First-principles data

When Cu at the Ir position (Cu_Ir) (site 2 of 2) in VIr₃ (I4/mmm) (1 in 24) is calculated with r2SCAN (remark: doubtful), the substitution energy is 0.6 eV.
When B at the C position (B_C) in 211 MAX phase Nb₂AlC (1 in 8) is calculated with PBE (remark: doubtful: it includes the strain energy of another functional's geometry), the substitution energy is 0.3 eV.
When Sn at the Sb position (Sn_Sb) in InAlPSb (R3m) (1 in 7) is calculated with PBE (remark: doubtful: it includes the strain energy of another functional's geometry), the substitution energy is 0.6 eV.
When Sn at the Ga position (Sn_Ga) (site 1 of 2) in In₂GaN₃ (P3m1) (1 in 6) is calculated with PBE (remark: doubtful: it includes the strain energy of another functional's geometry), the substitution energy is 1.1 eV.
When S substituting for N (next to 2 Nb and 4 Ta) in Nb2TaCN2 (I4mm) (1 in 10) is calculated with PBEsol, the substitution energy is 1.9 eV.
We ran PBE on As substituting for O (next to 1 Al and 2 Nb) in AlNbO4 (Cmmm) (1 in 16) (remark: doubtful: it includes the strain energy of another functional's geometry) and found that its substitution energy is 7.8 eV.
We ran PBE+D3(BJ) on S at the Br position (S_Br) in Al₂Se₂ClBr (Pmm2) (under -1.2% of biaxial strain in the (001) plane (on the ordered crystal's own axes), 1 in 4) and found that its substitution energy is 1.3 eV.
When As at the Se position (As_Se) (site 1 of 2) in Cd₃S₂Se (Cm) (1 in 6) is calculated with r2SCAN+D3(BJ)-ATM, the substitution energy is 2.4 eV.